Calculated properties

At the r2SCAN+rVV10 level, Cd8CuSb15 (P1, triclinic) shows a density of 6.28 g/cm^3, a decomposition energy ΔEd (compound minus competing phases) of 91 meV atom⁻¹ and an atomization energy per atom of 2.31 eV/atom. At the r2SCAN meta-GGA level, PtSi15B8P8 (C2) shows a density of 3.23 g/cm^3, a decomposition energy ΔEd (compound minus competing phases) of 118 meV atom⁻¹, an atomization energy per atom of 4.92 eV/atom and an electronic density of states at the Fermi level N(EF) of 0.14 per eV per atom. According to r2SCAN+rVV10, ZnGdSi (P-6m2, hexagonal) has a density of 7.00 g/cm^3, a decomposition energy ΔEd (compound minus competing phases) of 6 meV atom⁻¹, an atomization energy per atom of 4.30 eV/atom and an electronic density of states at the Fermi level N(EF) of 0.40 per eV per atom. According to r2SCAN meta-GGA, Ti8ON3 (C2/m, monoclinic) has a density of 4.97 g/cm^3, a decomposition energy ΔEd (compound minus competing phases) of 20 meV atom⁻¹, an atomization energy per atom of 6.12 eV/atom and an electronic density of states at the Fermi level N(EF) of 0.86 per eV per atom. At the r2SCAN meta-GGA level, GdPaAs2 (P4/mmm) shows a density of 8.94 g/cm^3, a decomposition energy ΔEd (compound minus competing phases) of 3 meV atom⁻¹, an atomization energy per atom of 5.51 eV/atom and an electronic density of states at the Fermi level N(EF) of 0.62 per eV per atom. According to r2SCAN meta-GGA, SrBa2TeO6 (Fm-3m, cubic) has a density of 6.11 g/cm^3, a decomposition energy ΔEd (compound minus competing phases) of 8 meV atom⁻¹ and an atomization energy per atom of 5.07 eV/atom. At the r2SCAN meta-GGA level, Sr8Co8O23 (I4/mmm) shows a density of 5.73 g/cm^3, a decomposition energy ΔEd (compound minus competing phases) of 80 meV atom⁻¹, an atomization energy per atom of 5.01 eV/atom and an electronic density of states at the Fermi level N(EF) of 0.15 per eV per atom. According to r2SCAN meta-GGA, Mo5Cu4O17 (P-1, triclinic) has a density of 5.35 g/cm^3, a decomposition energy ΔEd (compound minus competing phases) of 1 meV atom⁻¹ and an atomization energy per atom of 5.26 eV/atom.